Simulation summary

HfTiV4H8 in I-4, tetragonal
functional: DFT (LDA)
remark: doubtful: it includes the strain energy of another functional's geometry
mixing energy relative to HfV2H4 and TiV2H4 in the I41/a structure: 1.396 meV per atom